Calculated properties

formula; space group; case; theory; result
Ga2AlAs3; P3m1, #156; at 4 gigapascals; MGGAC; calculated energy gap 2.08 eV
SrGeNb2O8; C2/m; -; DFT (PBEsol); εs 9.9